Simulation summary

Calculations on orthorhombic Ta₃AgAu (space group Fmm2) (Fmm2 order) with HSE06 yield a theoretical energy band gap of 0.00 eV.